PBEsol run on orthorhombic ZrGe3Si2N8 (#44), Ga(Ge) defect (6-fold site), on 1 of 6 sublattice sites (remark: doubtful: it includes the strain energy of another functional's geometry) finished: energy of substitution = 1.11 eV
PET-OMat-S (machine-learned potential) run on tetragonal SnSiTe (#129), P(Te) defect, on 1 of 8 sublattice sites (remark: doubtful: it includes the strain energy of another functional's geometry) finished: energy of substitution = 0.77 eV
SCAN run on orthorhombic HfSnS4 (#74), Br(S) defect (next to 2 Hf and 1 Sn), on 1 of 16 sublattice sites (remark: doubtful: it includes the strain energy of another functional's geometry) finished: energy of substitution = -0.47 eV
PBE run on Ge7Si5 (P3m1), Al substituting for Si (site 2 of 5), 1 in 15 finished: energy of substitution = 0.24 eV